Calculated properties

With r2SCAN+D3(BJ), we obtain for YFClI in R3m a lowest zone-center optical phonon frequency (negative if imaginary) of 89.42 cm^-1.
With SevenNet-0 (machine-learned potential), we obtain for Mg2ZrO4 in C2/m a lowest zone-center optical phonon frequency (negative if imaginary) of 127.9 cm^-1.
With r2SCAN, we obtain for Mg3STe2 in Imm2 a lowest zone-center optical phonon frequency (negative if imaginary) of 56.86 cm^-1, an average high-frequency dielectric constant of 4.689 and a mean long-wavelength refractive index of 2.165.
With PBEsol, we obtain for Cd2Zn2STe3 in Pm a lowest zone-center optical phonon frequency (negative if imaginary) of 21.67 cm^-1.